With r2SCAN+rVV10 with HSE06 band edges, we obtain for P42/nmc HfO2(001) on P-3m1 Nd2O3(01-11) (remark: 4f levels left out) a valence offset (film less substrate) of -1.02 eV and a conduction offset (film less substrate) of 0.02 eV.
Calculations on a film of AgAlSe2(101) (I-42d) on ZnS(100) (F-43m) with r2SCAN+rVV10 with HSE06 band edges yield a valence offset (film less substrate) of 0.89 eV and a conduction offset (film less substrate) of -0.20 eV.
Calculations on a film of BP(111)B (F-43m) on SiC(111)A (F-43m), coincidence cell 4 with r2SCAN+rVV10 with HSE06 band edges (remark: not checked against measurements) yield a valence offset (film less substrate) of 1.26 eV and a conduction offset (film less substrate) of 0.98 eV.
With r2SCAN+rVV10 with HSE06 band edges, we obtain for R-3m Sr3P2O8(0001) on P3221 SiO2(10-10) a valence offset (film less substrate) of 0.43 eV and a conduction offset (film less substrate) of 0.10 eV.
With r2SCAN+rVV10, we obtain for a film of Ge(110) (Fd-3m) on GaP(110) (F-43m) a valence offset (film less substrate) of 1.06 eV. As measured, the interface of Ge with GaP has a valence band offset of 0.8 eV (in size, (110) face, amorphous Ge on GaP(110), photoemission).
With r2SCAN+rVV10 with HSE06 band edges, we obtain for a film of ZnGeP2(110) (I-42d) on Ga2AsP(112) (P-4m2) [zincblende (110)], coincidence cell 3 (remark: not checked against measurements) a valence offset (film less substrate) of -0.22 eV and a conduction offset (film less substrate) of -0.12 eV.
With r2SCAN+rVV10 with HSE06 band edges, we obtain for I4/mmm BaO2(001) on Cmcm Ta3N5(110) a valence offset (film less substrate) of -0.61 eV and a conduction offset (film less substrate) of 1.01 eV.
Calculations on a film of AlAs(110) (F-43m) on Ge(110) (Fd-3m), coincidence cell 2 with r2SCAN+rVV10 with dielectric-dependent hybrid r2SCAN band edges (remark: this method missed its lab check) yield a valence offset (film less substrate) of -1.30 eV and a conduction offset (film less substrate) of 0.33 eV. When the interface of Ge with AlAs is measured, the valence band offset is 0.95 eV (Ge's edge is the higher) and the conduction band offset is 0.67 eV (in size, average, amorphous or crystalline Ge on AlAs and AlAs on Ge(100), photoemission).
With r2SCAN+rVV10 with HSE06 band edges, we obtain for a film of Ag2ZnSnS4(001) (I-42m) on ZrOS(100) (P213) a valence offset (film less substrate) of 0.15 eV and a conduction offset (film less substrate) of -2.01 eV.
Calculations on a film of CuAlO2(01-12) (R-3m) on BaSe(100) (Fm-3m) with r2SCAN+rVV10 with HSE06 band edges yield a valence offset (film less substrate) of -0.51 eV and a conduction offset (film less substrate) of 0.32 eV.
With r2SCAN+rVV10 with dielectric-dependent hybrid r2SCAN band edges, we obtain for a film of SiGe(110) (F-43m) on AlGaAs2(112) (P-4m2) [zincblende (110)], coincidence cell 2 (remark: not checked against measurements) a valence offset (film less substrate) of 0.65 eV and a conduction offset (film less substrate) of -0.19 eV.
With r2SCAN+rVV10 with HSE06 band edges, we obtain for a film of RuP2(101) (Pnnm) on Mg2SiO4(101) (Pnma) a valence offset (film less substrate) of 2.57 eV and a conduction offset (film less substrate) of -3.16 eV.
With r2SCAN+rVV10 with HSE06 band edges, we obtain for a film of BN(0001) (P63/mmc) on RbErO2(0001) (R-3m) (remark: 4f levels left out) a valence offset (film less substrate) of -4.60 eV and a conduction offset (film less substrate) of -4.17 eV.
Calculations on a film of GaN(110) (F-43m) on La2Zr2O7(110) (Fd-3m) with r2SCAN+rVV10 with HSE06 band edges yield a valence offset (film less substrate) of 0.91 eV and a conduction offset (film less substrate) of -1.63 eV.
With r2SCAN+rVV10 with HSE06 band edges, we obtain for a film of LaNbO4(22-1) (C2/c) on YCuS2(001) (Pnma) a valence offset (film less substrate) of -1.88 eV and a conduction offset (film less substrate) of 0.73 eV.
Calculations on a film of CdSnP2(101) (I-42d) on CdSiAs2(101) (I-42d) with r2SCAN+rVV10 (remark: not checked against measurements) yield a valence offset (film less substrate) of -0.13 eV and a conduction offset (film less substrate) of -0.41 eV.